DFT results

Q: What does r2SCAN give for intermetallic LaMgRh2Ga2 (P-3m1)?
A: The intensity reflection coefficient at 450 nm is 47 %, the intensity reflection coefficient at 550 nm is 51 %, the intensity reflection coefficient at 633 nm is 59 % and the intensity reflection coefficient at 650 nm is 61 %.

Q: What does r2SCAN give for intermetallic ZrTiNi2 (Amm2)?
A: The intensity reflection coefficient at 450 nm is 52 %, the intensity reflection coefficient at 550 nm is 54 %, the intensity reflection coefficient at 633 nm is 54 % and the intensity reflection coefficient at 650 nm is 55 %.

Task: estimate the r2SCAN result for intermetallic Y3MgCu8 (R3m).
Answer: intensity reflection coefficient at 450 nm 49 %, intensity reflection coefficient at 550 nm 57 %, intensity reflection coefficient at 633 nm 61 % and intensity reflection coefficient at 650 nm 62 %

Task: estimate the r2SCAN result for intermetallic CaCu3Sn2 (C2/m).
Answer: intensity reflection coefficient at 450 nm 49 %, intensity reflection coefficient at 550 nm 44 %, intensity reflection coefficient at 633 nm 51 % and intensity reflection coefficient at 650 nm 53 %

Q: What does r2SCAN give for the magnesium palladium silicide MgPd2Si (Cmcm)?
A: The intensity reflection coefficient at 450 nm is 52 %, the intensity reflection coefficient at 550 nm is 57 %, the intensity reflection coefficient at 633 nm is 61 % and the intensity reflection coefficient at 650 nm is 61 %.

Task: estimate the r2SCAN result for intermetallic TbNiGa4 (Cmcm).
Answer: intensity reflection coefficient at 450 nm 60 %, intensity reflection coefficient at 550 nm 59 %, intensity reflection coefficient at 633 nm 61 % and intensity reflection coefficient at 650 nm 61 %

Q: What does r2SCAN give for intermetallic Sc2Ni3Zn2 (R-3m)?
A: The intensity reflection coefficient at 450 nm is 44 %, the intensity reflection coefficient at 550 nm is 51 %, the intensity reflection coefficient at 633 nm is 51 % and the intensity reflection coefficient at 650 nm is 49 %.

Q: What does r2SCAN give for intermetallic La4RuAu3 (Pm)?
A: The intensity reflection coefficient at 450 nm is 48 %, the intensity reflection coefficient at 550 nm is 51 %, the intensity reflection coefficient at 633 nm is 55 % and the intensity reflection coefficient at 650 nm is 55 %.

Q: What does r2SCAN give for intermetallic LaPd6Zn (P4/mmm)?
A: The intensity reflection coefficient at 450 nm is 52 %, the intensity reflection coefficient at 550 nm is 48 %, the intensity reflection coefficient at 633 nm is 51 % and the intensity reflection coefficient at 650 nm is 52 %.

Task: estimate the r²SCAN+rVV10 result for YMgSb (I4/mmm).
Answer: intensity reflection coefficient at 450 nm 42 %, intensity reflection coefficient at 550 nm 38 %, intensity reflection coefficient at 633 nm 36 % and intensity reflection coefficient at 650 nm 36 %

Q: What does r2SCAN give for Mg2TlIn (R-3m)?
A: The intensity reflection coefficient at 450 nm is 82 %, the intensity reflection coefficient at 550 nm is 67 %, the intensity reflection coefficient at 633 nm is 70 % and the intensity reflection coefficient at 650 nm is 73 %.

Task: estimate the r2SCAN result for intermetallic MgZrTi2 (P4mm).
Answer: intensity reflection coefficient at 450 nm 59 %, intensity reflection coefficient at 550 nm 61 %, intensity reflection coefficient at 633 nm 64 % and intensity reflection coefficient at 650 nm 64 %

Q: What does r2SCAN give for intermetallic Y6Rh5Ga (Immm)?
A: The intensity reflection coefficient at 450 nm is 37 %, the intensity reflection coefficient at 550 nm is 38 %, the intensity reflection coefficient at 633 nm is 55 % and the intensity reflection coefficient at 650 nm is 57 %.

Task: estimate the r2SCAN result for the lanthanum copper gold germanide La2Cu3AuGe4 (P-4m2).
Answer: intensity reflection coefficient at 450 nm 51 %, intensity reflection coefficient at 550 nm 53 %, intensity reflection coefficient at 633 nm 51 % and intensity reflection coefficient at 650 nm 50 %

Q: What does r2SCAN give for the actinium silver osmium oxide Ac2AgOsO8 (P-1)?
A: The intensity reflection coefficient at 450 nm is 36 %, the intensity reflection coefficient at 550 nm is 35 %, the intensity reflection coefficient at 633 nm is 33 % and the intensity reflection coefficient at 650 nm is 32 %.

Q: What does r2SCAN give for intermetallic Sc4PdGa2Al (R-3m)?
A: The intensity reflection coefficient at 450 nm is 46 %, the intensity reflection coefficient at 550 nm is 50 %, the intensity reflection coefficient at 633 nm is 51 % and the intensity reflection coefficient at 650 nm is 51 %.